crystal & symmetry & case & method & remark & formation energy per atom relative to the parent bulk crystal at 0 K [eV per atom] & surface excess energy based on nominal area at 0 K [J m⁻²] \\
\hline
hexagonal Al$_{3}$Ir & P6$_{3}$/mmc, #194 & freestanding 1.93 nm (0001) film, 15 atomic layers, both faces Al-terminated and cut 1.32 Å above the next Al/Ir layer & RPBE on rescaled r2SCAN geometries & not checked against measurements & 0.128 & 1.27 \\